Crystal & Case & Method & Remark & ΔE‡ relative to the adsorbed reactants [eV] & ΔETS (vs. separated reactants) [eV] & Reverse barrier height measured from the adsorbed product state [eV] \\
\hline
amorphous SiO2 with a surface OH density of 4.1 nm⁻² & reaction O-SiMe2Cl* + H2O → O-SiMe2(OH)* + HCl (co-reactant's ligand exchange; following O-H* + SiMe2Cl2 → O-SiMe2Cl* + HCl; the grafted Si is bonded to one O of the surface), 1.45 nm² supercell & HSE06-D3(BJ)//r²SCAN+rVV10 with a ωB97M-V cluster correction & r2SCAN+rVV10 missed its lab check on barriers; one patch of a glass that a learned potential made & 0.96 & 0.48 & 0.89 \\